DFT results

DFT-HSE06 run on Pb5Sn2S5Se2 [Cm], neutral vacancy on the S sublattice (site 5 of 5), 42-site supercell, all Δμ = 0 relative to the elemental phases finished: defect formation enthalpy ΔHf = 2.05 eV